Calculated properties

According to MS-PBEl, a neutral Zr vacancy (site 3 of 3) in Zr5C3Sn2 (P-1) (30-atom cell) has a DOS within ~0.4 eV of E_F of 0.326 states/eV per atom.

At the HISS+SOC level, the trigonal Ti2SnO6 (11-20) surface (P-31m, trigonal) (10.0 Å thick) shows a computed smallest valence-to-conduction band gap at the same k-point of 4.824 eV.

According to DFT-r2SCAN, a neutral Ag antisite on the Zn site (site 2 of 3) in tetragonal Ba2MgAg3Zn4 (P-4m2, tetragonal) (simulation box of 30 atoms) (remark: doubtful: the cells may differ in a second way, such as a distortion that only some of them made, so their differences needn't come from the stated change) has a maximum atomic displacement in the host lattice of 0.313 Å.

At the r2SCAN+D3(BJ) level, Au incorporated on the Cu sublattice in chalcostibite CuSbS2 (1 out of 8) shows an energy of substitution of 1.1 eV.

According to SOGGA, Ti4CoZn3 (P4/mmm) has a computed E_g of 0.0 eV.

At the DFT-PBEsol level, a neutral vacant Zn site (site 2 of 3) in tetragonal Y2AgZn4Al3 (P-4m2, tetragonal) (30-atom host supercell, chemical potentials taken from the elemental phases) (remark: doubtful) shows an energy of formation of 0.9 eV.

At the DFT-HSE06 level, Li incorporated on the Cu sublattice in monoclinic Ca4Cu (Cc, monoclinic) (1 out of 6) shows a DOS within ~0.4 eV of E_F of 0.752 states/eV per atom.

At the HISS level, a (010) film of Sc2Ni2Zn (about 8 Å thick (on the ordered crystal's own axes), with Co for the outermost Ni) shows a computed E_g of 0.0 eV.

At the BEEF-vdW level, tetragonal Ir2NiO6 (P42/mnm, tetragonal) shows a total magnetic moment per atom of 0.2 Bohr magnetons per atom.

According to DFT-HSE06, the orthorhombic Co5PdNi6 (010) surface (Cmmm, orthorhombic) (15.7 Å thick) has a computed E_g of 0.0 eV.

According to DFT-r2SCAN, the rhombohedral SrNiCu2 (11-20) surface (R-3m, rhombohedral) (8.2 Å thick) has an average nearest-neighbor distance ⟨d_NN⟩ of 2.493 Å, a geometric slab thickness excluding atomic radii of 6.420 Å and a minimum interatomic distance of 2.333 Å.

According to r2SCAN+rVV10, a neutral Cu interstitial in W2V2S5Te3 (P3m1) (36-atom cell) has a DOS within ~0.4 eV of E_F of 0.317 states/eV per atom, a spin polarization near the Fermi level of -4.81 %, a total magnetization of the cell of 5.619 μB and a highest spin moment of any atom of 1.312 μB.

According to r2SCAN+SOC, tetragonal PdZnIn4 (P4/mmm, tetragonal) has a DOS within ~0.2 eV of E_F of 0.338 states/eV per atom.

According to DFT-PBEsol, Cd incorporated on the Pd sublattice (site 2 of 5) in tetragonal MnPd14Ga (P4/mmm, tetragonal) (1 out of 28) (remark: doubtful) has a total magnetization of the cell of 10.56 μB.

According to DFT-r2SCAN, the rhombohedral PdNi3 (10-10) surface (R-3m, rhombohedral) (4.4 Å thick) has a work function Φ of 4.6 eV.

At the DFT-r2SCAN level, Si incorporated on the Ga sublattice (site 1 of 2) in rhombohedral InGaAs2 (R3, rhombohedral) (x_Si = 25%) shows a lattice parameter a of 10.24 Å, a c-axis lattice parameter of 12.45 Å, an average distance from the impurity site to the 4 nearest atoms of 2.430 Å and a volumetric strain based on volume per atom of 0.229 %.

According to DFT-PBEsol, Pb incorporated on the Zr sublattice in rhombohedral Al4Zr2C5 (R-3m, rhombohedral) (1 out of 6) has an energy of substitution of 7.1 eV.

According to DFT-HSE06, Sr2CuO2ClBr (I4mm) has a DOS within ~0.4 eV of E_F of 0.096 states/eV per atom.

According to DFT-r2SCAN, tetragonal Pd8In (I4/mmm, tetragonal) has a D_calc of 11.62 g/cm3, an average nearest-neighbor distance ⟨d_NN⟩ of 2.775 Å, a lattice parameter a of 8.385 Å, a c-axis lattice parameter of 3.929 Å and a mean bond length at the Pd site for 12-fold coordination of 2.788 Å.

At the r2SCAN+SOC level, the trigonal Sc2Au3In (10-10) surface (P-3m1, trigonal) (12.3 Å thick) shows a work function Φ of 4.0 eV.

According to BLYP, Cu2P (Fm-3m) has a computed E_g of 0.0 eV.

At the DFT-HSE06 level, the monoclinic Sn2BiSbSe5 (010) surface (Cm, monoclinic) (11.7 Å thick) shows a CBM depth below vacuum of 3.6 eV.

At the DFT-HSE06 level, hexagonal CoNi7 (P-6m2, hexagonal) (remark: doubtful: the run may have ended in a false, metastable or unconverged electronic or spin state) shows a DOS within ~0.4 eV of E_F of 0.526 states/eV per atom, a spin polarization near the Fermi level of -64.16 % and a highest spin moment of any atom of 2.300 μB.

At the DFT-PBEsol level, a neutral vacant O site in tetragonal Y2ScInO (P4/mmm, tetragonal) (simulation box of 30 atoms) shows a DOS within ~0.4 eV of E_F of 0.723 states/eV per atom.

At the HISS level, a (010) film of CaPb2Te3 (ca. 10 Å thick, outermost calcium exchanged for strontium) shows a computed E_g of 1.6 eV.

According to DFT-HSE06, monoclinic Ba2Sc2Au2Te3Se3 (Pm, monoclinic) has a computed E_g of 1.2 eV.

According to HSE06+D3(BJ), a neutral In antisite on the Te site (site 1 of 2) in monoclinic In4TeSe2S (Pm, monoclinic) (32-atom host supercell, chemical potentials taken from the elemental phases) has an energy of formation of 2.5 eV.

According to HSE03, tetragonal AgAuIn4 (I422, tetragonal) has a mixing energy relative to AgIn2 and AuIn2 in the I4/mcm structure of -5.573 meV/atom.

According to DFT-PBEsol, tetragonal YNb2Fe2 (I4/mmm, tetragonal) has a DOS within ~0.4 eV of E_F of 0.761 states/eV per atom.

At the DFT-r2SCAN level, Ge incorporated on the Al sublattice (site 4 of 5) in rhombohedral TiCuAl5 (R3m, rhombohedral) (1 out of 20) shows a DOS within ~0.4 eV of E_F of 0.548 states/eV per atom.

At the PET-OMAD-S (machine-learned potential) level, monoclinic BaSrAg4Sn2S4Se4 (P2, monoclinic) shows an incompressibility of 38 GPa.

According to DFT-PBEsol, a neutral vacant Cu site in tetragonal YCu4Zn2 (I4/mmm, tetragonal) (simulation box of 28 atoms) has a DOS within ~0.4 eV of E_F of 0.426 states/eV per atom.